compound, symmetry, system, functional, remark, result
SrPd2Ga, R-3m, "neutral Ga vacancy (site 1 of 2), 48-atom cell", r2SCAN, -, mean outward shift of the defect site's first shell of neighbours 0.093 Å; largest shift of a host atom 0.119 Å
CaY3Ag4, "P4/mmm, #123", "neutral yttrium vacancy (V(Y)) (site 3 of 3), 32-atom cell", r2SCAN, -, mean outward shift of the defect site's first shell of neighbours 0.131 Å; largest shift of a host atom 0.134 Å
Pb3S2Se, "Cm, #8", "neutral sulfur on the lead site (S(Pb)) (site 6 of 6), 36-atom cell", r2SCAN, -, mean outward shift of the defect site's first shell of neighbours 0.013 Å; largest shift of a host atom 0.445 Å
RbLaSiC4N8, "I-4, #82", "neutral silicon on the carbon site (Si(C)), 30-atom cell", r2SCAN, -, mean outward shift of the defect site's first shell of neighbours 0.258 Å; largest shift of a host atom 1.094 Å
HfTaS2Te2, "P3m1, #156", "neutral tellurium vacancy (V(Te)) (next to 3 Ta), 24-atom cell", r2SCAN+D3(BJ), -, mean outward shift of the defect site's first shell of neighbours 0.358 Å; largest shift of a host atom 0.442 Å
Pb2CdSeTe2, C2/m, "neutral Pb vacancy (next to 1 Se and 5 Te), 36-atom cell", r2SCAN, -, mean outward shift of the defect site's first shell of neighbours 0.047 Å
NbWRu2O8, "Pmmm, #47", "neutral ruthenium vacancy (V(Ru)) (site 1 of 2), 36-atom cell", r2SCAN, -, mean outward shift of the defect site's first shell of neighbours 0.152 Å; largest shift of a host atom 0.209 Å
Li3TaO4, "C2/m, #12", "neutral tantalum vacancy (V(Ta)), 48-atom cell", r2SCAN, -, mean outward shift of the defect site's first shell of neighbours 0.201 Å; largest shift of a host atom 0.423 Å
PtPd3Cu3, "R-3, #148", "neutral palladium on the platinum site (Pd(Pt)), 28-atom cell", r2SCAN, -, mean outward shift of the defect site's first shell of neighbours 0.002 Å; largest shift of a host atom 0.010 Å
Zr6C3O2, "C2/m, #12", "neutral oxygen vacancy (V(O)), 33-atom cell", r2SCAN, -, mean outward shift of the defect site's first shell of neighbours 0.026 Å; largest shift of a host atom 0.043 Å
Mo3Co2N, "P4_132, #213", "neutral molybdenum vacancy (V(Mo)), 24-atom cell", r2SCAN, -, mean outward shift of the defect site's first shell of neighbours -0.027 Å; largest shift of a host atom 0.132 Å
Sc2NiIn8, "P4/mmm, #123", "neutral scandium vacancy (V(Sc)), 33-atom cell", r2SCAN, -, mean outward shift of the defect site's first shell of neighbours -0.056 Å; largest shift of a host atom 0.082 Å
FeCo2, "P4/mmm, #123", "neutral cobalt vacancy (V(Co)) (next to 4 Co and 4 Fe), 24-atom cell", r2SCAN, -, mean outward shift of the defect site's first shell of neighbours -0.083 Å; largest shift of a host atom 0.098 Å
TiPt4S10, P-3m1, "neutral Pt vacancy (site 2 of 2), 45-atom cell", r2SCAN+D3(BJ), -, mean outward shift of the defect site's first shell of neighbours 0.077 Å; largest shift of a host atom 0.463 Å
MgPtPdAu, "Pmmm, #47", "neutral palladium on the platinum site (Pd(Pt)), 32-atom cell", r2SCAN, -, mean outward shift of the defect site's first shell of neighbours 0.001 Å; largest shift of a host atom 0.011 Å
RbKNaSb, "F-43m, #216", "neutral potassium vacancy (V(K)), 32-atom cell", r2SCAN, -, mean outward shift of the defect site's first shell of neighbours -0.312 Å; largest shift of a host atom 0.739 Å
Cd4Zn3S6Se, "R3m, #160", "neutral sulfur vacancy (V(S)) (site 6 of 6), 42-atom cell", HSE06, -, mean outward shift of the defect site's first shell of neighbours -0.310 Å; largest shift of a host atom 0.467 Å
Y2CSe, "P6_3/mmc, #194", "neutral carbon vacancy (V(C)), 32-atom cell", r2SCAN, -, mean outward shift of the defect site's first shell of neighbours 0.111 Å; largest shift of a host atom 0.114 Å
SnGe9Si2, "Cm, #8", "neutral silicon on the germanium site (Si(Ge)) (site 8 of 9), 36-atom cell", r2SCAN, -, mean outward shift of the defect site's first shell of neighbours -0.041 Å; largest shift of a host atom 0.045 Å
MgTiFe4, "F-43m, #216", "neutral titanium on the magnesium site (Ti(Mg)), 24-atom cell", r2SCAN, doubtful, mean outward shift of the defect site's first shell of neighbours -0.007 Å; largest shift of a host atom 0.011 Å
La2Rh3Ge, "R-3m, #166", "neutral rhodium on the germanium site (Rh(Ge)), 24-atom cell", r2SCAN, -, mean outward shift of the defect site's first shell of neighbours 0.070 Å; largest shift of a host atom 0.122 Å
LiSrP, "P4/nmm, #129", "neutral strontium vacancy (V(Sr)), 24-atom cell", r2SCAN, -, mean outward shift of the defect site's first shell of neighbours -0.072 Å; largest shift of a host atom 0.297 Å
In3GaP4, Pmm2, "neutral Ga vacancy, 32-atom cell", r2SCAN, -, mean outward shift of the defect site's first shell of neighbours -0.021 Å; largest shift of a host atom 0.095 Å
RbCrCl3, "C2/c, #15", "neutral chlorine vacancy (V(Cl)) (site 3 of 3), 40-atom cell", r2SCAN, not the ground state, mean outward shift of the defect site's first shell of neighbours 0.363 Å; largest shift of a host atom 0.555 Å
InAl2BP4, "Cm, #8", "neutral phosphorus vacancy (V(P)) (site 3 of 4), 32-atom cell", r2SCAN, doubtful: the result may have an error that comes from the set-up or the analysis, mean outward shift of the defect site's first shell of neighbours 0.591 Å
Ge7S3SeTe3, "P1, #1", "neutral selenium on the sulfur site (Se(S)) (site 2 of 3), 70-atom cell", PBEsol, -, mean outward shift of the defect site's first shell of neighbours 0.066 Å; largest shift of a host atom 0.117 Å
TaNb2MoCo8, "Cm, #8", "neutral cobalt vacancy (V(Co)) (site 1 of 4), 36-atom cell", r2SCAN, -, mean outward shift of the defect site's first shell of neighbours -0.033 Å; largest shift of a host atom 0.093 Å
Ni9Si2Sb, "P4/mmm, #123", "neutral antimony vacancy (V(Sb)), 48-atom cell", r2SCAN, -, mean outward shift of the defect site's first shell of neighbours -0.065 Å; largest shift of a host atom 0.102 Å
CmPt2, "Fd-3m, #227", "neutral substitutional platinum on the Cm site (Pt(Cm)), 24-atom cell", PBEsol, -, mean outward shift of the defect site's first shell of neighbours -0.051 Å; largest shift of a host atom 0.302 Å
Mg3PtPd2Zn3, P-62m, "neutral Mg vacancy, 27-atom cell", r2SCAN, -, mean outward shift of the defect site's first shell of neighbours -0.088 Å; largest shift of a host atom 0.198 Å
HgZn4S2Te3, Cm, "neutral Hg-on-Zn antisite (site 2 of 4), 30-atom cell", HSE06, -, mean outward shift of the defect site's first shell of neighbours 0.152 Å; largest shift of a host atom 0.160 Å
YInSe2, "R-3m, #166", "neutral yttrium vacancy (V(Y)), 28-atom cell", r2SCAN, -, mean outward shift of the defect site's first shell of neighbours 0.217 Å; largest shift of a host atom 0.271 Å